Zn₃NbAu₄ (P4/mmm, #123) / PET-MAD-S 1.6 (machine-learned potential) / softest optical mode frequency at q = 0 (negative if unstable) 40.69 cm^-1
WFe₂Ni (P4/mmm, #123) / DFT-LDA (remark: doubtful) / softest optical mode frequency at q = 0 (negative if unstable) 150.2 cm^-1
SrCoIn (Pnma, #62) / HSE / softest optical mode frequency at q = 0 (negative if unstable) 66.33 cm^-1
Sc4PtPd2Zn (R-3m) / GGA-PBEsol / softest optical mode frequency at q = 0 (negative if unstable) 59.67 cm^-1